| Formula | Case | Functional | Remark | Co-P bond length in the transition state (breaking bond) [Å] | Imaginary frequency of the transition state (magnitude, rigid slab) [cm^-1] | net Bader charge of the adsorbate at the transition state [e] | ΔE_ZPE‡ for the forward reaction [eV] |
|---|---|---|---|---|---|---|---|
| dissociation of CoH(PF3)4* into CoH(PF3)3* and PF3* on the Co/Si-terminated CoSi(100) surface precovered with 15.4 Si atoms per nm² | 1.56 nm² cell | rev-vdW-DF2 | the layer is metastable; a lower path, on which other bonds change too, may exist | 3.13 | 80 | -0.47 | -0.07 |